GaInS2 (space group R3m, #160), under biaxial strain of +1% in the (0001) plane; HSE06@PBE; calculated band gap E_g 1.39 eV
AlGa6P3As4 (space group R3m, #160), -1.5% [11-20] uniaxial strain; PET-OMat-S (machine-learned potential); E(ε) − E(0) 1.731 meV atom⁻¹; stress along the uniaxial loading direction (positive for tension) -1.681 GPa
W4S7Se (space group P3m1, #156), +1.6% [1-100] uniaxial strain; GFN1-xTB (tight binding); cell volume per atom 17.4 Å3/atom
InScN2 (space group C2/m, #12); GGA-PBEsol; shortest Sc–neighbor distance in the first coordination shell 2.229 Å; maximum distance from Sc to its first-shell neighbors 2.283 Å
GaAlN2 (space group P3m1); HSE06@PBE; calculated band gap E_g 4.11 eV
In2Co3Te2 (space group R-3m, #166); GGA-PBEsol; DOS within ~0.2 eV of E_F 0.947 states/eV per atom; spin polarisation near the Fermi level -45.02 %; maximum local spin moment 0.713 μ_B
Mo2SSe3 (space group P3m1, #156); DFT-LDA; cell volume per atom 18.7 Å3/atom
TiVCSn (space group P3m1); GGA-PBEsol; DOS within ~0.2 eV of E_F 0.888 states/eV per atom; average electron speed at the Fermi level 1.844 10⁵ m/s